Simulation summary

DFT-HSE06 predicts that a substitutional Mn impurity at the Ga site next to a substitutional In impurity at the Ga site in gallium(III) nitride (net charge -1, electron spin 5/2, roughly Cs local symmetry) has an integrated spin density summed over all Ga sites of 0.11 electrons, an integrated spin density summed over all In sites of 0.01 electrons, an integrated spin density summed over all Mn sites of 4.56 electrons and an integrated spin density summed over all N sites of 0.33 electrons.